Simulation summary

MgPd4Au4 (space group I4/mmm) was studied in DFT (r2SCAN), where its D_calc equals 14.17 g/cm3, its signed distance to the hull of all other phases (positive above) equals 10 meV atom⁻¹, its cohesive energy per atom equals 3.84 eV/atom and its electronic density of states at the Fermi level N(E_F) equals 0.32 per eV per atom. CaIrO3-type aluminium oxide was studied in DFT (r2SCAN), where its D_calc equals 4.14 g/cm3, its signed distance to the hull of all other phases (positive above) equals 294 meV atom⁻¹ and its cohesive energy per atom equals 6.16 eV/atom. In experiments on Al2O3 (phase not stated), the cohesive energy is 3076 kJ/mol (298.15 K, enthalpy of atomisation at 298 K). In experiments on Al2O3 (α (corundum), R-3c), the density is 3.97 g/cm³ (298 K). Within DFT (r2SCAN), Ti5Fe4Sb4 (space group R3m) is found to have a V/N of 16.9 Å³ per atom. SbSe2 (space group C2/m) was studied in DFT (r2SCAN), where its shear modulus G equals 10 GPa and its E equals 27 GPa. Within hybrid DFT (HSE06), MgBe2Te3 (space group Cmc21) is found to have a calculated energy gap of 3.16 eV. Within DFT (r2SCAN), Sc6Te2Se (space group C2/m) is found to have a V/N of 22.8 Å³ per atom. galaxite (manganese aluminum oxide) was studied in SCAN, where its formation energy per atom equals -2.96 eV/atom. Measurements on MnAl2O4 (Fd-3m) find a formation enthalpy of -501.4 kcal/mol (spinel, 298 K). Within DFT (r2SCAN), Sc6Ni2Pd(130) (space group Immm) (no spin) is found to have a surface energy σ of 1.42 J m-2.